Task: estimate the DFT (r2SCAN) result for the Σ19 (532)[-111] symmetric tilt grain boundary in fcc Ag.
Answer: minimum Ag-Ag distance 2.69 angstrom